Simulation summary

* bare (10-10) surface of AlN, ordered monolayer of the carboxylic acid C3H6O2 (R-COOH → RCOO* + H*, R = ethyl, H* on a surface anion), 2.59 molecules per nm², 2 per cell: rev-vdW-DF2 average number of bonds anchoring the adsorbate to the surface 2 per molecule, bond length ⟨r(O_mol–Al_surf)⟩ 1.88 Å
* near-interface N vacancy in Si3N4/GaN(1-100), 3.4 Å into the GaN from interface 2, at a site bonded to 4 Ga, Fermi level at the VBM of GaN, against N2 molecules: HSE06 (remark: one site in one model; not checked against measurements) formation energy of the +1 charge state 1.14 eV, formation energy of the 0 charge state 3.99 eV, formation energy of the -1 charge state 6.96 eV
* α-cristobalite SiO2(101) with a single-silanol density of 4.9 nm⁻², band of the Hf-Cl stretch of Cl bonded to Hf (the lower in wavenumber of 2 such; one mode per cell) at the reacting site after the step Si-O-H* + HfCl4 → Si-O-HfCl3* + HCl (earlier: SiCl4 binds at O-H and loses Cl as HCl, then H2O replaces the grafted group's Cl with OH, releasing HCl (three times)), 1.6 nm² cell: rev-vdW-DF2 (remark: such values missed their lab check in r2SCAN+rVV10; the product may have lower forms; less sure, as it couples to atoms that were held) harmonic frequency ω 314 cm⁻¹
* isolated Hf adatom at a close-packed step edge of Ta(110): r2SCAN+rVV10 (remark: this method missed its lab check on barriers; the slab's magnetism may be an artefact) excess energy of the hop-down transition state over the terrace-hop transition state 1.327 eV, saddle-point energy for step descent by exchange relative to the terrace-diffusion saddle point 0.180 eV
* aqueous association reaction SnCl(H2O)3⁺ + Cl⁻ = SnCl2(H2O)⁰ + 2 H2O: ωB97M-V/C-PCM//B3LYP-D4 with no outer waters (remark: the same calculation in ωB97M-V/SMD missed its lab check) log10 of the stability constant at 25 °C 8.3
* clean Au(100) surface after uptake of 3.0 S atoms/nm², 1.34 nm² cell: RPBE//r2SCAN+rVV10 (remark: r2SCAN+rVV10 missed its lab check on level shifts) work function Φ 5.04 eV, change in work function from the unmodified surface 0.19 eV
* alpha-quartz germanium oxide (P3_121), P(Ge)–Hf(Ge), charge 0, spin 1/2, about C1 symmetry, nucleus: O with 1 P at 1.53 Å and 1 Hf at 2.23 Å, 2.63 Å from the atom with the most spin: r2SCAN on HSE06 geometries (remark: this charge is never the stable one; in a test radical the isotropic part was over 25% off the all-electron value) a_iso(¹⁷O) -127 MHz, axial component of the ¹⁷O hyperfine tensor, (A∥ − A_iso)/2 -11.0 MHz
* ferroelectric orthorhombic hafnium dioxide, Sc(Hf) defect, net spin 2 μB at charge +1 and 1 μB at charge 0: HSE06 (remark: the same atoms are lower as another defect; such values missed their lab check) ħΩ (charge +1, +1/0 configuration coordinate) 26 meV, ΔE_rel at q = 0, initial geometry q = +1 1.26 eV, dimensionless Huang–Rhys coupling constant S for the defect relaxing in charge state 0 from its charge +1 geometry 37, ħΩ (charge 0, +1/0 configuration coordinate) 29 meV, emission linewidth at 0 K for electron capture by the +1 charge state 0.52 eV
* conversion of adsorbed Mo(acac)3 into adsorbed Mo(CH3C(O)CC(CH3)O)(acac)2 plus adsorbed H on Mo(110) covered beforehand with 4.6 CH3 per nm², 1.75 nm² cell, acac: acetylacetonate: optB88-vdW//rev-vdW-DF2 (remark: the same calculation in rev-vdW-DF2 missed its lab check on clean surfaces' barriers) activation energy (E_a) relative to the adsorbed reactant state 0.63 eV, transition-state destabilisation relative to the clean surface, both energies referenced to the gas (positive = less stable) 3.02 eV
* Ta2AlC (P63/mmc), Ni on Ta's site: r²SCAN atomic magnetic moment of nickel 0 μB, Ω_rel -3.6 Å³, shortest nickel-carbon distance 2.13 Å
* GaN(0001), with NH2 on three in four of the top Ga atoms and NH3 on the rest, after replacing 5.7 NH2 per nm² by Br, reaction NH2(surface) + HBr(g) → Br(surface) + NH3(g), 1.05 nm² cell: rev-vdW-DF2//r2SCAN+rVV10 (remark: not checked against measurements; a rebuilt layer, which a real surface needn't reach; the polar slab has an unscreened field) avg. reaction energy, zero to current coverage -0.90 eV, average ΔE of reaction over the coverage range from 2.9 per nm² to the present coverage -0.73 eV
* amorphous In-Ga-Zn-O (In:Ga:Zn = 3:1:1), O atom (bonded to 4 In; 2.64 Å from the defect) at an O vacancy (charge 0; the missing O was bonded to 2 In, 1 Ga and 1 Zn; nearest metals Ga at 1.4 Å, In at 2.0 Å, In at 2.2 Å, Zn at 2.6 Å and Ga at 3.2 Å): HSE06 on r2SCAN geometries (remark: such values missed their lab check; a learned potential made the glass; it may ionize in a larger cell) NQCC C_Q for ¹⁷O -2.11 MHz
* Al2O3 on (0001) GaN, Ga atom (bonded to 1 H at 1.65 Å and 3 N at 1.93 to 1.95 Å; bonded to the added H; 0.9 Å into the GaN from the interface at the Ga face (0001) of GaN) at an O vacancy with added H (charge +1; 0.7 Å into the amorphous Al2O3 from the interface at the Ga face (0001) of GaN) in a stack: HSE06 (remark: one small model of the interface; the glass has partly ordered) q_Ga (IAO, ground state) 0.74 e
* lanthanum and vanadium co-doped ZrO2, antipolar orthorhombic phase (Pbca), at 3.12% and 3.12% of cation sites, respectively, stress-free, one quasi-random Zr30LaVO64 cell: HSE06 on r2SCAN+rVV10 geometries (remark: not checked against measurements) highest occupied energy level vs. that of the polar Pca2_1 polymorph, aligned on the anions -0.10 eV, E_CBM − E_CBM(polar Pca21 phase), aligned at the anions -0.22 eV
* diamond(100)-(2×1), with one H on each dimer atom, after adsorbing 7.9 O per nm², reaction H2O(g) → O(surface) + H2(g), 1.01 nm² cell: rev-vdW-DF2//r2SCAN+rVV10 (remark: r2SCAN+rVV10 missed its lab check on metals) avg. reaction energy, zero to current coverage 0.57 eV
* Zr(CH3)2Cp2 adsorbed on Al-terminated D023-ZrAl3(110): detailed balance with unit sticking on rev-vdW-DF2 (remark: this method missed its lab check on binding energies) base-10 logarithm of the desorption rate constant in s⁻¹ at 200 °C 11.0, base-10 logarithm of the desorption rate constant in s⁻¹ at 300 °C 12.2, base-10 logarithm of the desorption rate constant in s⁻¹ at 400 °C 13.0
* a single Ta adatom at a B step (with a triangular microfacet) of Hf(0001): transition-state theory on r2SCAN+rVV10 with PBEsol's prefactor (remark: this method missed its lab check on barriers; the adatom is metastable, as it's lower once it enters or rearranges the surface; the slab's magnetism may be an artefact) k_edge per path for hopping along the step foot (T = 25 °C) 6e+09 s⁻¹, k_edge per path for hopping along the step foot (T = 100 °C) 1.9e+10 s⁻¹, k_edge per path for hopping along the step foot (T = 250 °C) 7.2e+10 s⁻¹
* IGZO (ZnInGaO4) (R3m), Si(i) defect, ordered model, charge +4, no free-carrier scattering, 1e20 defects/cm³, 300 K, relaxation-time approximation: r2SCAN + T-matrix and Boltzmann transport (remark: this method missed its lab check on dopants that give free carriers; the defect's scattering is probably a little low; the real, disordered material conducts heat much less well; rough, as an atom is too loosely held to be harmonic; its structure depends on the supercell's size) phonon frequency at 50% cumulative lattice thermal conductivity 2.1 THz, phonon mean free path at 50% cumulative thermal conductivity 34 nm
* ordered Mg0.5Zn0.5Se (P-4m2), Rh(Mg) defect, an ordered alloy: HSE06 (remark: a charge may not be stable) most positive thermodynamically stable charge state 2 e
* Si dangling bond backed by two Si and one Ge near the SiO2/Si0.75Ge0.25(110) interface, with the Si0.75Ge0.25 strained to Si, 0.8 Å into the Si0.75Ge0.25 from interface 2, total charge +1, reaction: Si-H + H on an anion → bare Si + H2: HISS + transition-state theory with a kT/h prefactor (remark: one path at one site in one model; the H2 is bound to the site; the same calculation in HSE06 missed its lab check) log10 k_−1 (k_−1 in s⁻¹, reverse step, ZPE-corrected) at 125 °C 9.8, log10 k_−1 (k_−1 in s⁻¹, reverse step, ZPE-corrected) at 400 °C 11.3
* IrO2 (P42/mnm), Ag migration by the interstitial mechanism: optB86b-vdW on r2SCAN geometries (remark: not checked against measurements; a structure wasn't relaxed in its final electronic state) migration energy along [001] 0.05 eV, 3D migration barrier 2.48 eV, formation energy of the highest transition state for Ag migration, referenced to bulk Ag 5.73 eV
* sphalerite-type ZnS(110) carrying one H2S per surface Zn atom, one in three dissociated to SH and H, reaction S-H* + TiCl4 → S-TiCl3* + HCl (first ligand exchange), 1.22 nm² cell: transition-state theory on r2SCAN+rVV10 (remark: this method missed its lab check on barriers; the reference surface relaxed to a lower form) log10 of the rate constant in s⁻¹ from the adsorbed state at 300 °C 6.5, log10 of the rate constant in s⁻¹ from the adsorbed state at 400 °C 7.4
* the aqueous oxidation of the Ge-Ge bond of GeH3-GeH3 (a cluster model of germanium) by peracetic acid with HF, 3 further explicit waters, etchant at 1 mol/L, its parts already together, one-step oxidation: PBE0-D3(BJ)/SMD//B3LYP-D4 (remark: this method missed its lab check) G(reactant complex) − G(separated reactants) at 25 °C 25.3 kJ mol⁻¹, transition-state Gibbs free energy relative to separated reactants, formation of 2 Ge-O bonds with Ge-Ge and O-O cleavage and H transfer at 25 °C 134.7 kJ mol⁻¹, ΔG(separated reactants → product complex) at 25 °C -331.9 kJ mol⁻¹
* amorphous In-Ga mixed oxide with a molar In-to-Ga ratio of 2:1, In atom (with a share of the trapped electrons; neighbours O at 2.12, 2.20 and 2.26 Å; nearest metal Ga at 2.88 Å; 1.81 Å from the defect) at an O vacancy (charge 0; the missing O was bonded to 2 In and 2 Ga; nearest metals In at 1.8 Å, Ga at 1.8 Å, In at 2.1 Å, Ga at 2.3 Å and Ga at 3.7 Å): LAK ΔSCF on r2SCAN geometries (remark: not checked against measurements; a learned potential made the glass) ΔE_B(In 3d) with respect to the pristine-film In average -0.58 eV